When Ge2S3F2 [C2/c] is calculated with r2SCAN+rVV10, the heat of formation is -1.16 eV per atom.
When ZrNiSe$_{5}$ [C2/m] is calculated with r2SCAN+rVV10, the heat of formation is -0.83 eV per atom.
We ran r2SCAN meta-GGA on BaAgZnO3 [Cmc21] and found that its heat of formation is -1.59 eV per atom.
We ran r2SCAN meta-GGA on MgCN$_{2}$ [R$\bar{3}$m] and found that its heat of formation is -0.75 eV per atom. Measurements on it find a formation enthalpy of -60.3 kcal/mol (298 K).
When V$_{2}$LaRaO$_{6}$ [P4/nmm] is calculated with r2SCAN+U, the heat of formation is -3.04 eV per atom.
We ran r2SCAN meta-GGA on NbN2 [P4/mmm] and found that its heat of formation is -0.80 eV per atom.
When Mo$_{6}$InO$_{6}$ [P$\bar{3}$1m] is calculated with r2SCAN meta-GGA, the heat of formation is -1.37 eV per atom.
When ZnNiZrO5 [P212121] is calculated with r2SCAN+U, the heat of formation is -2.10 eV per atom.
When CoMg$_{2}$Se$_{3}$ [P2/m] is calculated with r2SCAN+rVV10, the heat of formation is -0.98 eV per atom.
When Bi2TiTe5 [P-3] (no spin) is calculated with r2SCAN+rVV10, the heat of formation is -0.45 eV per atom.
When Al$_{3}$Si$_{4}$Sb$_{3}$ [P1] (non-spin-polarized) is calculated with r2SCAN+rVV10, the heat of formation is -0.07 eV per atom.
We ran r2SCAN+D4 on Sb [Cmce] and found that its heat of formation is 0.04 eV per atom. Measurements on Sb (amorphous, IV explosive) find a formation enthalpy of 0.11 eV/atom (298 K).
We ran r2SCAN meta-GGA on HfMg$_{4}$N$_{4}$ [Pbam] and found that its heat of formation is -0.97 eV per atom.
We ran r2SCAN+rVV10 on ScYTe$_{3}$ [Fddd] and found that its heat of formation is -1.55 eV per atom.
When Al$_{3}$NiO$_{6}$ [P1] is calculated with r2SCAN meta-GGA, the heat of formation is -2.71 eV per atom.
When K2Ba2GaGe2 [R-3m] is calculated with r2SCAN meta-GGA, the heat of formation is -0.37 eV per atom.
When CuGaGe2P4 [Pc] (no spin) is calculated with r2SCAN+rVV10, the heat of formation is -0.23 eV per atom.
When Y3MnO6 [P-1] is calculated with r2SCAN+U, the heat of formation is -3.47 eV per atom.
When RhZrTe4 [P2/c] is calculated with r2SCAN+rVV10, the heat of formation is -0.68 eV per atom.
When Fe$_{2}$FrCl$_{7}$ [R$\bar{3}$m] is calculated with r2SCAN+U, the heat of formation is -1.03 eV per atom.
We ran r2SCAN+rVV10 on ordered CdTe$_{0.5}$Se$_{0.5}$ [Pna2$_{1}$] and found that its heat of formation is -0.61 eV per atom.
We ran r2SCAN+U on Ti$_{2}$ZrO$_{5}$ [C2/m] and found that its heat of formation is -3.29 eV per atom.
When In$_{3}$CuTe$_{5}$ [C2] is calculated with r2SCAN+rVV10, the heat of formation is -0.39 eV per atom.
We ran r2SCAN meta-GGA on NbTa$_{2}$LaN$_{6}$ [I4/mmm] and found that its heat of formation is -1.19 eV per atom.
We ran r2SCAN meta-GGA on Sr4CaO5 [I4/m] and found that its heat of formation is -3.00 eV per atom.
When TiZr$_{2}$N$_{4}$ [P2$_{1}$/m] is calculated with r2SCAN meta-GGA, the heat of formation is -1.73 eV per atom.
We ran r2SCAN+rVV10 on Mn2CrSbS6 [P-3m1] and found that its heat of formation is -0.68 eV per atom.
When Pd$_{2}$FeGe$_{3}$ [Pnma] is calculated with DFT (PBEsol), the heat of formation is -0.39 eV per atom.
When InRuCa$_{3}$P$_{4}$ [Cmc2$_{1}$] is calculated with r2SCAN meta-GGA, the heat of formation is -1.05 eV per atom.
When V$_{2}$PdMgO$_{6}$ [C2/m] is calculated with r2SCAN+U, the heat of formation is -2.15 eV per atom.
We ran r2SCAN meta-GGA on Cr$_{4}$GdNaS$_{8}$ [Pmn2$_{1}$] and found that its heat of formation is -1.34 eV per atom.
We ran r2SCAN+rVV10 on BiSeO$_{2}$ [Pc] and found that its heat of formation is -1.05 eV per atom.